At the DD-PBE0 on HSE06 geometries level, a zinc vacancy neighboring an interstitial hydrogen atom (V_Zn–Hᵢ) in monoclinic GaInO₄Zn [P2/m, no. 10] (Ga and Zn ordered in rows, charge 0, spin 1/2, about C1 symmetry, nucleus: O with 1 Ga at 1.89 Å and 1 Zn at 2.00 Å, with the most spin) (remark: this charge is never the stable one) shows an a_iso(¹⁷O) of -46.9 MHz, an anisotropic ¹⁷O hyperfine coupling constant b (A∥ = a + 2b) of -129 MHz, a ¹⁷O quadrupolar coupling constant CQ of -14.4 MHz and a spin density integrated over the atom's Voronoi cell of 0.871 electrons.

At the harmonic transition-state theory on optB88-vdW//rev-vdW-DF2 level, the reaction Al(C2H5)3* → Al(C2H5)2* + C2H5* on Al-terminated θ-CuAl2(001) precovered with 2.2 dmap per nm² (1.83 nm² cell, dmap: 1-dimethylamino-2-propoxide) (remark: the same calculation in rev-vdW-DF2 missed its lab check on clean surfaces' barriers; the surface itself rearranges; it may split as it lands; the layer rearranges into a higher form than its reference, and a lower one may exist; may be too fast, as any rise to the separated fragments isn't counted) shows a log10 of the rate constant of the forward reaction in s⁻¹ at 200 °C of 2.1, a log10 of the rate constant of the forward reaction in s⁻¹ at 300 °C of 3.8 and a log10 of the rate constant of the forward reaction in s⁻¹ at 400 °C of 4.9.

According to scalar-relativistic CCSD(T), a single gas-phase pair of neutral Mn and W atoms (lowest-energy electronic solution found, classical scattering integral over the repulsive part of the pair potential, energy as ECM) (remark: not checked against measurements; less sure, as one determinant describes the pair poorly) has a MTCS at 100 eV of 3.80 Å², a MTCS at 300 eV of 2.55 Å², a MTCS at 1000 eV of 1.52 Å² and a MTCS at 3000 eV of 0.840 Å².

According to DFT (r2SCAN), the (010) 180° DW in polar Pca21-phase ZrO₂ (with the tetragonal pattern reversed and the polar layers shifted by half a cell, strained across the polar axis by 0% along a and -1.5% along b) (remark: not checked against measurements) has a wall energy of 257.6 mJ/m², a DW motion barrier for a uniform one-step displacement of the whole wall, O confined to its cation tetrahedron of 426.9 mJ/m² and a polarization jump across the domain wall, O kept within its cation tetrahedron of 109.1 μC cm⁻².

At the hybrid DFT (HSE06) level, hexagonal Ga₂Mg [P6₃/mmc, no. 194] (after r2SCAN structural relaxation) shows a mean Fermi velocity vF of 10.1 ×10⁵ m/s.

At the DFT (r2SCAN) level, an O atom (bonded to 1 In, 1 Ga and 2 Zn; 2.81 Å from the defect) at an O vacancy holding one H (charge +1; as H on metal; the missing O was bonded to 1 In and 2 Zn; nearest metals Zn at 1.8 Å, In at 2.0 Å, Zn at 3.0 Å, Zn at 3.1 Å and Ga at 3.1 Å) in a-InGaZnO (In:Ga:Zn = 1:1:4) (remark: such values missed their lab check; a learned potential made the glass) shows a C_Q(¹⁷O) of 2.90 MHz and an EFG asymmetry parameter η of 0.70.

According to detailed balance with unit sticking on r2SCAN+rVV10//rev-vdW-DF2, adsorbed CH₃C(CH₃)O on Cu(111) (remark: the same calculation in rev-vdW-DF2 missed its lab check on binding energies) has a lg(k_des/s⁻¹) at T = 200 °C of 10.0, a lg(k_des/s⁻¹) at T = 300 °C of 11.0 and a lg(k_des/s⁻¹) at T = 400 °C of 11.7.

At the HSE06 on r2SCAN geometries level, a Zn atom (bonded to 4 O; 2.96 Å from the defect) at interstitial H (charge -1; as H on metal; nearest metals In at 1.8 Å, Zn at 2.3 Å, Zn at 2.7 Å, Zn at 2.9 Å and Zn at 3.0 Å) in amorphous In-Zn oxide (In:Zn = 1:1) (remark: such values missed their lab check; a learned potential made the glass; usually not the lowest form at this charge; includes a lasting rearrangement of the glass) shows a C_Q (e²qQ/h) of ⁶⁷Zn of 24.3 MHz.